Ag9InAuBi (P3m1) by PET-OMAD-S (machine-learned potential) → bulk modulus K 98 GPa
ScNbO4 (I-4m2) by PBE → directionally averaged hole effective mass (harmonic mean) 1.899 mₑ
Pb3S2Se (P-3m1) by LDA → formation energy -0.58 eV atom⁻¹
β-Si3N4 (P63/m), -1% biaxial strain in the (0001) plane by HSE06@PBE → theoretical band gap 5.60 eV [measured: unstrained Si3N4 (γ, spinel, Fd-3m): band gap = 5.05 eV (direct)]